Simulation summary

We ran r2SCAN on SrTe$_2$ in I4/mcm (using the CaTe$_2$ cell parameters) and found that its avg. NN distance r$_{NN}$ is 2.947 angstrom and its mean bond length between the Sr site and its 8 nearest neighbours is 3.325 angstrom.
When BaIrSiO$_6$ in P312 ([11$\bar{2}$0] axis strained uniaxially by -2%) is calculated with PBEsol, the electronic DOS in a window of about ±0.2 eV centered on the Fermi energy is 0.601 states/eV per atom, the near-E$_F$ spin polarization is 25.88 % and the maximum local spin moment is 0.537 Bohr magnetons.